r²SCAN predicts that InPd6Ni [No. 123] has a mean Bader basin volume (Ni) of 11.3 Å³, a mean Bader basin volume (Pd) of 15.8 Å³ and a mean Bader basin volume (In) of 14.4 Å³.
r²SCAN gives Zn2Rh3Mn [No. 65] a mean Bader basin volume (Mn) of 10.0 Å³, a mean Bader basin volume (Rh) of 16.5 Å³ and a mean Bader basin volume (Zn) of 10.6 Å³.